First-principles data

| crystal | space group | system | functional | remark | result | experiment |
|---|---|---|---|---|---|---|
| ordered Hf$_{0.75}$Ti$_{0.25}$As | P3m1 | - | SOGGA | doubtful: it includes the strain energy of another functional's geometry | formation energy per atom -1.04 eV/atom | - |
| NaSrCuF6 | P312 | neutral Sr interstitial, 27-atom cell | DD-r2SCANH | - | calculated E$_{gap}$ (HOMO-LUMO) 6.145 eV; net μ$_{spin}$ per cell 4 Bohr magnetons; maximum site-projected spin moment 1.462 Bohr magnetons | - |
| Ba3CuIn | C2/m | (010) surface, 8.6 Å film | vdW-DF-cx | doubtful: it includes the strain energy of another functional's geometry | specific surface energy 0.68 J m-2 | - |
| (100) HfNb$_{2}$Ga$_{2}$ surface | P4/mbm | slab thickness = 10.5 Å | r2SCAN meta-GGA | - | E$_{vac}$ − E$_{F}$ 3.94 eV | - |
| YNbN$_{2}$ | P6$_{3}$/mmc | - | PET-OMat-S (machine-learned potential) | - | formation energy per atom -1.49 eV/atom | - |
| Rh$_{5}$GaS$_{8}$ | I$\bar{4}$m2 | V$_{Rh}^{0}$ (4-fold site), calculated in a cell of 28 atoms | r2SCAN meta-GGA | - | average outward displacement of the defect's nearest neighbors 0.065 Å; maximum host-atom displacement Δr$_{max}$ 0.066 Å | - |
| (100) Sr$_{2}$Pd surface | I4/mcm | slab thickness = 14.9 Å | DFT (PBEsol) | - | E$_{vac}$ − E$_{F}$ 2.41 eV | - |
| NaHS | R3m | - | r2SCAN meta-GGA | - | V/N 16.9 A^3/atom | - |
| (010) AgCuNiSn surface | Ama2 | slab thickness = 8.9 Å | DFT (PBEsol) | - | E$_{vac}$ − E$_{F}$ 4.45 eV | - |
| Ca$_{9}$Sn$_{3}$O$_{2}$ | P$\bar{3}$m1 | V$_{O}^{0}$, 28-atom host supercell, chemical potentials taken from the elemental phases | SOGGA11 | doubtful: it includes the strain energy of another functional's geometry | E$_{form}$ 5.67 eV | - |
| SnB2O3F2 | P31m | sheet, 5 layers | rVV10 | - | average nearest-neighbor distance ⟨d$_{NN}$⟩ 1.545 Å; z$_{max}$ − z$_{min}$ of the atomic positions 22.81 Å; average interlayer spacing 4.872 Å | - |
| Mg$_{2}$ZnSn$_{5}$O$_{8}$ | Pmm2 | Sb$_{Mg}$ (site 2 of 2), 1-in-4 replacement | vdW-DF2 | - | calculated largest gap near E$_{F}$ 1.118 eV; calculated E$_{gap}$ (HOMO-LUMO) 0.000 eV | - |
| SnGe$_{4}$Si | Pm | Si$_{Sn}^{0}$ (next to 4 Ge), 24-atom host supercell, chemical potentials taken from the elemental phases | r2SCAN meta-GGA | - | E$_{form}$ -0.06 eV | - |
| Ta2Si | I4/mcm | Pt substituting for Ta, 1 in 16 | r2SCAN meta-GGA | - | density of states N(E) averaged over approximately E$_{F}$ ± 0.4 eV 0.523 states/eV per atom | - |
| (11$\bar{2}$0) GeSi$_{3}$C surface | R$\bar{3}$m | slab thickness = 7.2 Å | r2SCAN meta-GGA | - | density of states N(E) averaged over approximately E$_{F}$ ± 0.2 eV 0.238 states/eV per atom | - |
| Mg12In3Bi | P4/mmm | - | r2SCAN meta-GGA | doubtful | density of states N(E) averaged over approximately E$_{F}$ ± 0.4 eV 0.349 states/eV per atom | - |
| (100) Ni$_{8}$SnAs$_{2}$ surface | P$\bar{1}$ | slab thickness = 8.2 Å | r2SCAN meta-GGA | - | E$_{vac}$ − E$_{F}$ 4.72 eV | - |
| (110) RaSrCdSb$_{2}$ surface | Cmc2$_{1}$ | slab thickness = 9.4 Å | HSE06 hybrid DFT | - | conduction band minimum below the vacuum level 1.99 eV | - |
| Mo$_{2}$CrPtN | P4/mmm | V$_{N}^{0}$, calculated in a cell of 30 atoms | r2SCAN meta-GGA | doubtful | average outward displacement of the defect's nearest neighbors -0.129 Å; maximum host-atom displacement Δr$_{max}$ 0.219 Å | - |
| Ag2BeGeSe4 | #82 | - | r2SCAN meta-GGA | - | unit-cell parameter a 5.938 Å; c lattice constant 10.44 Å | - |
| (100) t-HfO$_{2}$ surface | - | slab thickness = 8.9 Å | PBE0@PBE | doubtful: the cell's symmetry or starting geometry may have kept it from a lower structure | ionization potential 6.64 eV | - |
| (110) TaMo$_{2}$ surface | P4/mmm | slab thickness = 4.5 Å | HSE06 hybrid DFT | - | calculated energy band gap 0.00 eV | - |
| Ga$_{5}$AlN$_{4}$P$_{2}$ | R3 | Al$_{Ga}^{0}$ (next to 4 N), calculated in a cell of 24 atoms | GW (G0W0@r2SCAN) | - | calculated largest gap near E$_{F}$ 1.721 eV; calculated E$_{gap}$ (HOMO-LUMO) 1.721 eV | - |
| La2InGa | Fm-3m | (110) surface, 8.1 Å film | HSE06 hybrid DFT | - | density of states N(E) averaged over approximately E$_{F}$ ± 0.2 eV 0.975 states/eV per atom | - |
| (001) SnO$_{2}$ surface | Pnma | slab thickness = 5.6 Å | PBEsol+D3 | - | conduction band minimum below the vacuum level 6.29 eV | SnO2 (P42/mnm): electron affinity 4.8 eV |
| MnGaGe | P4/nmm | Co substituting for Ge, 1 in 8 | PET-OMat-S (machine-learned potential) | - | energy of substitution 0.47 eV | - |
| In$_{8}$Bi$_{3}$P$_{5}$ | C2 | - | PET-OMat-S (machine-learned potential) | - | V/N 32.9 A^3/atom | - |
| MnIr$_{7}$ | I4/mmm | - | r2SCAN+rVV10 | - | density of states N(E) averaged over approximately E$_{F}$ ± 0.4 eV 0.880 states/eV per atom; maximum site-projected spin moment 3.672 Bohr magnetons | - |
| (100) PdAl$_{3}$ surface | Pnma | slab thickness = 16.8 Å | BEEF-vdW | - | E$_{vac}$ − E$_{F}$ 4.32 eV | - |
| Y$_{2}$CoNiB$_{2}$N$_{2}$ | P$\bar{4}$m2 | - | r2SCAN meta-GGA | - | density of states N(E) averaged over approximately E$_{F}$ ± 0.4 eV 0.311 states/eV per atom | - |
| Cu$_{4}$Ga$_{3}$AlO$_{8}$ | P$\bar{3}$m1 | - | HSE12 | - | calculated largest gap near E$_{F}$ 3.144 eV; calculated E$_{gap}$ (HOMO-LUMO) 3.144 eV | - |
| HfPt$_{4}$In | P2$_{1}$/m | Ir$_{Pt}$ (next to 3 Hf, 1 In and 8 Pt), 1-in-16 replacement | HISS | - | density of states N(E) averaged over approximately E$_{F}$ ± 0.4 eV 0.308 states/eV per atom | - |